First-principles data

[DFT (r2SCAN)] LiIr2Ga [Fm-3m]: atomic volume = 12.9 A^3/atom